DFT results

r2SCAN+SOC gives AgAl7 (Fmmm) a theoretical VBM–CBM gap of 0.00 eV.
HSE06 predicts that Ti2AgH2 (I4/mmm) (on the lattice of Ti2FeH2) has an electronic density of states near the Fermi level (within about 0.2 eV) of 0.645 states/eV per atom.
PBEsol predicts that LiCaTeI (R3m) has a bulk elastic modulus of 17 GPa.
SevenNet-0 (machine-learned potential) gives L12 TiIr3 (Pm-3m) (+2% biaxial strain in the (001) plane) (remark: without LO-TO splitting) a highest-frequency Γ mode without LO–TO splitting of 167 cm-1.
r²SCAN predicts that CsZn4BiAs2 (P4/mmm) (+2% uniaxial strain along [001]) has a volume per atom of 25.7 A^3/atom.
PBEsol predicts that FePdPt2 (P4/mmm) (+1.5% strain applied along the [110] axis) has a volume per atom of 14.3 A^3/atom.
MS-B86bl gives HfV3P2 (I4mm) ((110) plane strained biaxially by -1.5%) a volume per atom of 13.6 A^3/atom.
PET-OMat-S (machine-learned potential) predicts that WNi3 (Pm-3n) has a minimum optical phonon frequency ω_min at the Γ point (imaginary modes negative) of 99.77 cm-1.
OFR2 predicts that AlHfZn (I4mm) has a volume per atom of 16.6 A^3/atom.
mTASK predicts that Ba4Te3O (Pm-3m) (remark: doubtful) has a directional harmonic mean hole mass ⟨1/mh*⟩⁻¹ of 2.032 m_e.
HISS predicts that YVOSe2 (C2/m) (pressurized to 5 GPa) has a maximum local spin moment of 1.909 μ_B.
LDA predicts that Ba6S5Te (C2/m) has a directional harmonic mean hole mass ⟨1/mh*⟩⁻¹ of 0.525 m_e.
HSE06 gives Ti3WIr2 (P4/mmm) an electronic density of states near the Fermi level (within about 0.2 eV) of 0.505 states/eV per atom.
r²SCAN gives ordered In0.75Al0.25N (Pm) a D_calc of 6.268 g/cm³, an average nearest-neighbor distance of 2.021 angstrom, a unit cell dimension a of 5.552 angstrom, a lattice parameter b of 3.417 angstrom, a c-axis lattice parameter of 5.969 angstrom and an angle between the a and c axes of the conventional cell of 90.23 °.
r²SCAN gives Ag2TlBSe4 (I-4) (remark: without LO-TO splitting) a highest-frequency Γ mode without LO–TO splitting of 525 cm-1.
r²SCAN gives Ba2Ni3 (P-3m1) an E_f of -0.02 eV per atom.